Calculated properties

hexagonal Fe₂AsBr (P-6m2, No. 187), non-spin-polarized
functional: PBEsol
volume per atom: 14.8 Å3/atom

tetragonal Li₅ZrNAs₂ (P4/mmm, No. 123)
functional: LDA
formation energy from the elements: -0.87 eV/atom

rhombohedral In₃SbTe₆ (R3m, No. 160)
functional: LDA
formation energy from the elements: -0.24 eV/atom

monoclinic IrPt₃Si₄ (Pm, No. 6)
functional: r2SCAN
lattice parameter a: 5.511 angstrom
unit-cell parameter b: 3.595 angstrom
unit-cell parameter c: 5.988 angstrom
mass density: 12.45 g/cm^3
average nearest-neighbor distance ⟨d_NN⟩: 2.409 angstrom
conventional unit cell angle β: 90.37 deg

monoclinic HfSn₃O₈ (Cm, No. 8)
functional: PBEsol
mean first-shell distance ⟨R⟩ for the Sn site: 2.073 angstrom

Li4AgCl5 (R-3m), +2% uniaxial strain along [11-20]
functional: PBE
remark: doubtful
hole eff. mass (directional harmonic avg.): 2.829 m₀

orthorhombic ZrSi₃O₈ (Fmm2, No. 42), -1.5% (100) biaxial strain
functional: PBEsol
remark: doubtful
hole eff. mass (directional harmonic avg.): 2.098 m₀

rhombohedral Sc₂B₃N₅ (R3m, No. 160)
functional: PBEsol
volume per atom: 8.8 Å3/atom

monoclinic HfSnO₄ (P2₁/m, No. 11), -0.5% (010) biaxial strain
functional: PET-OMat-S (machine-learned potential)
volume per atom: 11.9 Å3/atom

orthorhombic Ag₅NiSn₂ (Pmm2, No. 25), under uniaxial strain of +1.6% in the [001] direction
functional: LDA
volume per atom: 16.7 Å3/atom

monoclinic ZnCdSn₂O₆ (Cm, No. 8), -2.25% strain along [001], no Poisson relaxation
functional: PBE
average nearest-neighbor distance ⟨d_NN⟩: 2.047 angstrom
shortest Cd–X distance (X in the first shell): 2.125 angstrom
distance from cadmium to the furthest atom in its first coordination sphere: 2.347 angstrom

cubic SnGe (Fm-3m, No. 225)
functional: PBEsol
density of states within about 0.2 eV of the Fermi energy: 0.529 states/eV per atom